Calculations on a 2D sheet of ordered W0.5Mo0.5Se2 (uniaxially strained in-plane by +3.6%, normal to a shortest lattice vector) with DFT-PBEsol yield a resulting in-plane strain in the transverse direction of -0.614 %. With DFT-PBEsol, we obtain for beta-GaN (at 6 GPa) an average ε∞ of 5.763. In experiments on GaN (zinc blende, F-43m) at ambient pressure, the electronic permittivity is 5.35 (single crystal, 300 K). With PBEsol+D3(BJ), we obtain for bcc Na a bulk modulus of 10 GPa. Measurements on it find a bulk modulus of 6.8 GPa (isothermal). Calculations on Tl2Te5 (space group I4/m, no. 87) with DFT-PBE yield a mean atomic volume of 37.4 Å3/atom.